r2SCAN + T-matrix and Boltzmann transport gives the Ir_Al defect in w-aluminum nitride (charge -1, 3 unpaired electrons, no free-carrier scattering, 1e20 defects/cm³, averaged over directions) (remark: this method missed its lab check on dopants that give free carriers; leaves out scattering by the defect's spin or reorientation) a LTC at 300 K with the defect modelled solely by its mass difference ΔM of 120 W m⁻¹ K⁻¹. r2SCAN + T-matrix and Boltzmann transport gives the Na_Al defect in aluminum antimonide [F4̄3m] (charge -2, no free-carrier scattering, 1e20 defects/cm³) (remark: this method missed its lab check on dopants that give free carriers) a LTC at 300 K with the defect modelled solely by its mass difference ΔM of 62.1 W m⁻¹ K⁻¹. r2SCAN + T-matrix and Boltzmann transport gives interstitial Cu in diamond cubic Si [Fd-3m] (neutral, 1 unpaired electron, 1e20 defects/cm³) (remark: this method missed its lab check; leaves out scattering by the defect's spin or reorientation; sensitive to a small gap between the defect's levels) a κ_lat at 300 K with boundary scattering (L = 20 nm) of 14.7 W m⁻¹ K⁻¹, a κ_lat at 300 K with boundary scattering (L = 100 nm) of 30.2 W m⁻¹ K⁻¹ and a κ_lat at 300 K with boundary scattering (L = 1000 nm) of 46.9 W m⁻¹ K⁻¹. PBEsol (partly with r2SCAN force constants) + T-matrix and Boltzmann transport gives the Alᵢ defect in indium gallium zinc oxide [R3m] (ordered model, charge +3, no free-carrier scattering, averaged over directions) (remark: the same calculation in r2SCAN missed its lab check on dopants that give free carriers; the defect's scattering is probably a little low; the real, disordered material conducts heat much less well) a lattice thermal conductivity (LTC) with 1 × 10^17 defects/cm^3 at T = 300 K of 22.7 W m⁻¹ K⁻¹, a phonon thermal conductivity at 300 K and a defect density of 1 × 10¹⁸ cm⁻³ of 22.5 W m⁻¹ K⁻¹, a kL (300 K, defect conc. 1e19 cm⁻³) of 20.8 W m⁻¹ K⁻¹, a phononic thermal conductivity at 300 K with 1 × 10²⁰ defects per cubic centimeter of 14.1 W m⁻¹ K⁻¹ and a phonon heat conductivity for 1 × 10²¹ defects per cubic centimeter at 300 K of 6.51 W m⁻¹ K⁻¹. r2SCAN + T-matrix and Boltzmann transport gives the La_C defect in cubic diamond (carbon) (neutral, 1 unpaired electron) (remark: this method missed its lab check; leaves out scattering by the defect's spin or reorientation; rough, as its electronic state depends on the k-points; the force constants are rough) a lattice thermal conductivity (LTC) with 1 × 10^17 defects/cm^3 at T = 300 K of 2310 W m⁻¹ K⁻¹, a phonon thermal conductivity at 300 K and a defect density of 1 × 10¹⁸ cm⁻³ of 2110 W m⁻¹ K⁻¹, a kL (300 K, defect conc. 1e19 cm⁻³) of 1290 W m⁻¹ K⁻¹ and a phononic thermal conductivity at 300 K with 1 × 10²⁰ defects per cubic centimeter of 359 W m⁻¹ K⁻¹. r2SCAN + T-matrix and Boltzmann transport predicts that the Mg_C defect in 3C-silicon carbide (neutral, Mg relaxed off the site, like an interstitial beside a vacancy) (remark: this method missed its lab check; may not be converged in the phonon mesh) has a lattice thermal conductivity (LTC) with 1 × 10^17 defects/cm^3 at T = 300 K of 502 W m⁻¹ K⁻¹, a phonon thermal conductivity at 300 K and a defect density of 1 × 10¹⁸ cm⁻³ of 479 W m⁻¹ K⁻¹, a kL (300 K, defect conc. 1e19 cm⁻³) of 363 W m⁻¹ K⁻¹ and a phononic thermal conductivity at 300 K with 1 × 10²⁰ defects per cubic centimeter of 186 W m⁻¹ K⁻¹. PBEsol (partly with r2SCAN force constants) + T-matrix and Boltzmann transport predicts that the B_In defect in bixbyite indium oxide [Ia3̄] (C2-symmetric In site, charge +3, 1 unpaired electron, B relaxed off the site, no free-carrier scattering) (remark: the same calculation in r2SCAN missed its lab check on dopants that give free carriers; the defect's scattering is probably a little low; leaves out scattering by the defect's spin or reorientation; rough, as it's largely extrapolated to long waves; rough, as an atom is too loosely held to be harmonic) has a phonon heat conductivity for 1 × 10²¹ defects per cubic centimeter at 300 K of 4.30 W m⁻¹ K⁻¹. HSE06 (partly with r2SCAN force constants) + T-matrix and Boltzmann transport gives the Cd_Ga defect in beta-gallium oxide (octahedral Ga site, charge -1, no free-carrier scattering, 1e20 defects/cm³, axes b < c < a) (remark: the same calculation in r2SCAN missed its lab check on dopants that give free carriers; the defect's scattering is probably a little low) a κph (∥ a, 300 K) of 10.5 W m⁻¹ K⁻¹, a lattice thermal conductivity along the b axis at 300 K of 16.6 W m⁻¹ K⁻¹ and a κ_lat normal to the ab plane at 300 K of 13.9 W m⁻¹ K⁻¹. HSE06 (partly with r2SCAN force constants) + T-matrix and Boltzmann transport gives interstitial P in monoclinic HfO2 [P21/c] (charge +3, no free-carrier scattering, averaged over directions) (remark: the same calculation in r2SCAN missed its lab check on dopants that give free carriers; the defect's scattering is probably a little low; the host's anharmonic force constants fit less well than usual) a lattice thermal conductivity (LTC) with 1 × 10^17 defects/cm^3 at T = 300 K of 13.0 W m⁻¹ K⁻¹, a phonon thermal conductivity at 300 K and a defect density of 1 × 10¹⁸ cm⁻³ of 13.0 W m⁻¹ K⁻¹, a kL (300 K, defect conc. 1e19 cm⁻³) of 12.5 W m⁻¹ K⁻¹, a phononic thermal conductivity at 300 K with 1 × 10²⁰ defects per cubic centimeter of 9.65 W m⁻¹ K⁻¹ and a phonon heat conductivity for 1 × 10²¹ defects per cubic centimeter at 300 K of 4.86 W m⁻¹ K⁻¹. r2SCAN + T-matrix and Boltzmann transport predicts that interstitial Si in cubic BAs [F-43m] (neutral, 1e20 defects/cm³) (remark: this method missed its lab check; its structure depends on the supercell's size) has a κ_lat at 300 K with defect-induced IFC changes alone (defect mass set to zero) of 88.1 W m⁻¹ K⁻¹. HSE06 (partly with r2SCAN force constants) + T-matrix and Boltzmann transport gives Al on Sn's site in rutile SnO2 [P42/mnm] (neutral, 1 unpaired electron, averaged over directions) (remark: the same calculation in r2SCAN missed its lab check; leaves out scattering by the defect's spin or reorientation) a lattice thermal conductivity (LTC) with 1 × 10^17 defects/cm^3 at T = 300 K of 47.7 W m⁻¹ K⁻¹, a phonon thermal conductivity at 300 K and a defect density of 1 × 10¹⁸ cm⁻³ of 47.5 W m⁻¹ K⁻¹, a kL (300 K, defect conc. 1e19 cm⁻³) of 45.3 W m⁻¹ K⁻¹, a phononic thermal conductivity at 300 K with 1 × 10²⁰ defects per cubic centimeter of 33.2 W m⁻¹ K⁻¹ and a phonon heat conductivity for 1 × 10²¹ defects per cubic centimeter at 300 K of 13.8 W m⁻¹ K⁻¹. PBEsol (partly with r2SCAN force constants) + T-matrix and Boltzmann transport gives the Znᵢ defect in zinc-blende gallium arsenide (charge +1, 1 unpaired electron, no free-carrier scattering, 1e20 defects/cm³) (remark: the same calculation in r2SCAN missed its lab check on dopants that give free carriers; the defect's scattering is probably a little low; leaves out scattering by the defect's spin or reorientation; from a small supercell, whose images affect the defect strongly) a κ_lat at 300 K with boundary scattering (L = 20 nm) of 4.80 W m⁻¹ K⁻¹, a κ_lat at 300 K with boundary scattering (L = 100 nm) of 8.90 W m⁻¹ K⁻¹ and a κ_lat at 300 K with boundary scattering (L = 1000 nm) of 14.9 W m⁻¹ K⁻¹. r2SCAN + T-matrix and Boltzmann transport gives interstitial Fe in wurtzite GaN [P63mc] (charge +2, 4 unpaired electrons, no free-carrier scattering, 1e20 defects/cm³) (remark: this method missed its lab check on dopants that give free carriers; the defect's scattering is probably a little low; leaves out scattering by the defect's spin or reorientation) a 300 K lattice thermal conductivity k⊥c of 91.2 W m⁻¹ K⁻¹ and a κph(300 K) along c of 89.4 W m⁻¹ K⁻¹. r2SCAN + T-matrix and Boltzmann transport predicts that the I_Ge defect in germanium-I (charge +1, no free-carrier scattering, 1e20 defects/cm³) (remark: this method missed its lab check on dopants that give free carriers; rough, as its electronic state depends on the k-points; sensitive to a small gap between the defect's levels) has a κ_lat at 300 K with boundary scattering (L = 20 nm) of 6.00 W m⁻¹ K⁻¹, a κ_lat at 300 K with boundary scattering (L = 100 nm) of 10.1 W m⁻¹ K⁻¹ and a κ_lat at 300 K with boundary scattering (L = 1000 nm) of 14.7 W m⁻¹ K⁻¹. r2SCAN + T-matrix and Boltzmann transport gives the Hᵢ defect in sphalerite zinc selenide (charge +1, no free-carrier scattering, 1e20 defects/cm³) (remark: this method missed its lab check on dopants that give free carriers; the defect's scattering is probably a little low; rough, as an atom is too loosely held to be harmonic) a κ_lat at 300 K with boundary scattering (L = 20 nm) of 3.33 W m⁻¹ K⁻¹, a κ_lat at 300 K with boundary scattering (L = 100 nm) of 5.68 W m⁻¹ K⁻¹ and a κ_lat at 300 K with boundary scattering (L = 1000 nm) of 8.38 W m⁻¹ K⁻¹.